Computed values

Q: What does HSE give for a barium substitutional on silicon in zircon-type ZrSiO4?
A: The d_min(Ba–O), q = +3 is 2.36 angstrom, the distance of the Ba atom from the lattice site, charge +3 is 0.94 angstrom, the d_min(Ba–O), q = +1 is 2.32 angstrom, the distance of the Ba atom from the lattice site, charge +1 is 0.83 angstrom, the d_min(Ba–O), q = 0 is 2.27 angstrom and the distance of the Ba atom from the lattice site, charge 0 is 0.86 angstrom.